Simulation summary

compound, space group, theory, remark, formation energy [eV per atom]
monoclinic Si8Ge5CSn2, Pm, SCAN+rVV10, doubtful: it includes the strain energy of another functional's geometry, 0.24